Computed values

Pd2Si [P-62m], Fe2P-type structure, in shear on (11-20) along [0001], other stresses relaxed by DFT (r2SCAN) → strain perpendicular to the slip plane at a shear strain of 14% 4.9 %, strain perpendicular to the slip plane at a shear strain of 15.1% 5.7 %, strain perpendicular to the slip plane at a shear strain of 15.8% 6.1 %, strain perpendicular to the slip plane at a shear strain of 16.2% 6.2 %, strain perpendicular to the slip plane at a shear strain of 16.6% 6.0 %, strain perpendicular to the slip plane at a shear strain of 17.5% 6.2 %
CoSi$_2$(111) (bare, Si-Co-Si termination), Cl atom (bonded to Si of the surface; one of 2 alike) of reacted NbCl5 (split into Cl3Nb (on Co and Si) and 2 × Cl (on Si)), coverage 0.91 per nm² by PBEsol ΔSCF on r2SCAN+rVV10 geometries (remark: its lab check passed, but had no case like this; other products may be lower) → Cl 2p3/2 binding energy (referenced to the Fermi level, calibrated to one measured line) 198.30 eV